First-principles data

- the reaction SiCl3* → SiCl2* + Cl* on Si-terminated Mo5Si3(110): rev-vdW-DF2 (remark: not checked against measurements) ΔrE for separately adsorbed species -0.82 eV
- triclinic HfZrO4 (HZO) [P-1], Al substitutional on Zr, an ordered alloy: r2SCAN with HSE06 band edges + a polaron self-interaction correction (remark: a charge may not be stable; such peaks were too low in GaN; this method missed its lab check on levels) vertical emission energy for radiative electron capture by the 0 state 2.89 eV